Calculated properties

rev-vdW-DF2 with HSE06 band edges gives Ga-site Zr in α-Ga2O3 (space group R-3c) (chemical potentials referenced to the elemental phases) (remark: not checked against measurements) a formation energy for EF in the middle of the band gap of -4.24 eV and a lowest-formation-energy charge state at midgap of 1 e. r2SCAN with HSE06 band edges gives Ga on Zr's site in HfZrO4 (space group Cmmm) (with the pure elements as reservoirs) (remark: not checked against measurements) a formation energy for EF in the middle of the band gap of 5.75 eV and a lowest-formation-energy charge state at midgap of -1 e. r2SCAN with HSE06 band edges gives Ta-site Ga in ferroelectric LiTaO3 (space group R3c) (chemical potentials referenced to the elemental phases) (remark: not checked against measurements) a formation energy for EF in the middle of the band gap of 5.82 eV and a lowest-formation-energy charge state at midgap of -2 e. rev-vdW-DF2 with HSE06 band edges predicts that In-site Bi in rhombohedral ZnInGaO4 (space group R3m) (chemical potentials referenced to the elemental phases) (remark: not checked against measurements) has a formation energy for EF in the middle of the band gap of 1.58 eV and a lowest-formation-energy charge state at midgap of 1 e. rev-vdW-DF2 with HSE06 band edges gives interstitial As in monoclinic WO3 (space group P2_1/c) (chemical potentials referenced to the elemental phases) (remark: a lower state may be missing; not checked against measurements) a formation energy for EF in the middle of the band gap of -2.88 eV and a lowest-formation-energy charge state at midgap of 3 e. r2SCAN with HSE06 band edges gives interstitial Li in MgO (chemical potentials referenced to the elemental phases) (remark: a lower state may be missing; not checked against measurements) a formation energy for EF in the middle of the band gap of 1.95 eV and a lowest-formation-energy charge state at midgap of 1 e. HSE gives Cd-site Ni in zinc blende CdS (space group F-43m) (chemical potentials referenced to the elemental phases) (remark: a hybrid suits this metal reservoir poorly; not checked against measurements) a formation energy for EF in the middle of the band gap of 0.49 eV, a lowest-formation-energy charge state at midgap of 0.00 e and a formation energy at the VBM for charge state 0 of 0.49 eV. HSE gives vanadium (V, which isn't a vacancy) on Al's site in alpha-Al2O3 (space group R-3c) (with the pure elements as reservoirs) (remark: a hybrid suits this metal reservoir poorly; not checked against measurements) a formation energy for EF in the middle of the band gap of 1.26 eV, a lowest-formation-energy charge state at midgap of 0.00 e, a formation energy at the VBM for charge state +2 of -2.77 eV, a formation energy at the VBM for charge state +1 of -1.41 eV, a formation energy at the VBM for charge state 0 of 1.26 eV and a formation energy at the VBM for charge state -1 of 6.35 eV. rev-vdW-DF2 with HSE06 band edges predicts that interstitial Au in α-quartz SiO2 (chemical potentials referenced to the elemental phases) (remark: a lower state may be missing; not checked against measurements) has a formation energy for EF in the middle of the band gap of 4.00 eV and a lowest-formation-energy charge state at midgap of 1 e. r2SCAN with HSE06 band edges gives Mg-site Mo in MgAl2O4 spinel (space group Fd-3m) (under the most favourable growth conditions for the dopant, Δμ_Mo = 0 eV and Δμ_Mg = -3.05 eV relative to the elemental phases) (remark: not checked against measurements) a formation energy for EF in the middle of the band gap of 2.32 eV. r2SCAN with HSE06 band edges predicts that interstitial Ti in 3C-SiC (chemical potentials referenced to the elemental phases) (remark: a lower state may be missing; an unsure finite-size correction; not checked against measurements) has a formation energy for EF in the middle of the band gap of 5.50 eV and a lowest-formation-energy charge state at midgap of 3 e. r2SCAN+rVV10 with HSE06 band edges predicts that interstitial B in 2H-WS2 (space group P6_3/mmc) (chemical potentials referenced to the elemental phases) (remark: a lower state may be missing; not checked against measurements) has a formation energy for EF in the middle of the band gap of 3.52 eV and a lowest-formation-energy charge state at midgap of -1 e.